Calculated properties

| compound | space group | case | functional | smallest principal electron effective mass (HSE06) [m_0] | HSE06 electron effective mass along the heaviest direction [m_0] | assured DOS mass md* for electrons from HSE06 [m_0] | Nv*K* (electrons, HSE06) | assured Nv*K* for electrons (HSE06) | min[E_CB2(k) − E_CB1(k)] for k near the CBM (HSE06) [eV] |
|---|---|---|---|---|---|---|---|---|---|
| irarsite (IrAsS) | P213 | carriers: electrons | HSE06 | 0.65 | 0.65 | 0.60 | 0.9 | 0.9 | 0.47 |
| Ag2HgGeSeS3 | Cm | carriers: electrons | HSE06 | 0.16 | 0.18 | 0.16 | 0.9 | 0.9 | 2.06 |